DFT results

According to r2SCAN on r2SCAN+rVV10 geometries, a C atom (bonded to 3 H and In; C-In 2.14 Å) of intact adsorbed InMe3 on (0001) surface of AlN with three fluorine atoms for every four outermost aluminum atoms (coverage 1.00 per nm²) (remark: the slab has an unscreened polarization field; partly dissociated, with a bond stretched by over 18%; at best metastable, as a reacted form is lower; a bond of the surface opens) has a Bader charge of C (ground state) of -0.61 e, a Bader charge of C (with the core hole, counting its charge) of -1.37 e and an adsorbate's gain of Bader electrons with the core hole (which overstates the charge transfer) of 0.16.
At the r²SCAN level, the P–Mg complex (PC–MgSi) in 4H-SiC (P6$_{3}$mc) (4H polytype, charge -1, on the C site with 4 Si at 1.89 Å and the Si site with 4 C at 1.88 to 1.89 Å) shows a Bader charge of C (mean over 2 atoms 2.4 Å from the defect's centre) of -2.75 e, a Bader charge of C (one atom 2.5 Å from the defect's centre) of -2.75 e, a Bader charge of Si (mean over 3 atoms 2.8 Å from the defect's centre) of 2.65 e, a Bader charge of Si (mean over 3 atoms 3.2 Å from the defect's centre) of 2.76 e, a Bader charge of C (mean over 2 atoms 3.4 Å from the defect's centre) of -2.74 e and a Bader charge of Si (mean over 3 atoms 3.7 Å from the defect's centre) of 2.73 e.
According to r2SCAN on r2SCAN+rVV10 geometries, a C atom (in C4H12O4Ti; bonded to 3 H and O; one of 4 alike) of reacted Ti(OMe)4 (turned into C4H12ClO4Ti (with Cl from the slab, on Si)) on dimerized Si(100) (2×1) with a monolayer of Cl, one on each dimer atom (coverage 0.85 per nm²) (remark: other products may be lower) has a Bader charge of C (ground state) of 0.48 e, a Bader charge of C (with the core hole, counting its charge) of -0.54 e, an adsorbate's gain of Bader electrons with the core hole (which overstates the charge transfer) of 0.14 and a range of the initial-state C 1s shifts over the like atoms (highest less lowest) of 0.36 eV.